First-principles data

Calculations on HfZr3Ni2Ge2Si2 [Cm] (at p = 5 GPa) with OFR2 yield a DOS within ~0.2 eV of EF of 0.562 states/eV per atom.

With SCAN, we obtain for SnTe [P63/mmc] a DOS within ~0.2 eV of EF of 0.156 states/eV per atom and an average vF of 6.209 10⁵ m/s.